[r2SCAN] NbRh₂Pt [No. 123]: DOS at E_F = 0.72 per eV per atom
[r2SCAN+rVV10 shifted to the HSE06 gap] RbTlHfS₃ [No. 11]: calculated onset energy in excess of the band gap E_g = 0.28 eV, direct optical absorption onset E_onset at 10 μm⁻¹ = 3.05 eV, 589 nm absorption coefficient due to k-conserving transitions = 0.086 per μm, ideal solar cell efficiency for a 0.5 μm thick absorber with direct absorption only = 14.1 %
[r2SCAN] Sc₃Pd₂Al₄ [No. 12]: ε_2 at 3 eV excluding the intraband (Drude) term = 9.1, ε_2 at 5 eV excluding the intraband (Drude) term = 10
[r2SCAN+rVV10] RbBaAs₃ [No. 12]: heat of formation = -0.82 eV/atom
[r2SCAN+rVV10] C₁₀H₁₂N₂O₂S [No. 2]: avg. Bader charge (C) = 0.36 e, avg. Bader charge (H) = 0.13 e, avg. Bader charge (O) = -1.20 e, avg. Bader charge (N) = -1.33 e, avg. Bader charge (S) = -0.01 e
[r2SCAN+U+rVV10] RbNaCoI₄ [No. 11]: heat of formation = -1.02 eV/atom
[r2SCAN] La2Pd3Al2 [Cmcm]: bulk modulus B_0 = 88 GPa
[r2SCAN] Na₂YPuS₄ [No. 10]: on-site magnetic moment m_Pu = 4.71 μB
[r2SCAN+rVV10] Hf₂AsS₂ [No. 166]: avg. Bader charge (Hf) = 1.99 e, avg. Bader charge (As) = -1.71 e, avg. Bader charge (S) = -1.14 e
[r2SCAN] FeNi₃Al [No. 12]: magnetization M = 0.77 μ_B/atom
[r2SCAN + SOC] PtF₄ [No. 13]: spin splitting of the valence band = 0.00 meV, spin-splitting parameter α of the valence band = 0.00 eV Å, energy separation of the spin-split conduction bands = 0.00 meV, CB spin-splitting coefficient α = 0.00 eV Å
[r2SCAN] Li₂UN₂ [No. 164]: magnitude of m_s(U) with SOC = 1.48 μB
[r2SCAN] MnFe₂Rh [No. 119]: N_3d(E_F) of Mn in states/(eV·Mn atom) = 0.50, N_3d(E_F) of Fe in states/(eV·Fe atom) = 1.19, N_4d(E_F) of Rh in states/(eV·Rh atom) = 0.39
[r2SCAN] Mn3Co4Ge [I4/mmm]: V/N = 11.5 Å3/atom
[r2SCAN+U+rVV10] Cs3NaTi2Cl9 [C2/m]: DOS at E_F = 0.19 per eV per atom
[r2SCAN+rVV10] C22H42 [P-1]: mean C Bader volume = 8.8 Å^3, mean H Bader volume = 6.6 Å^3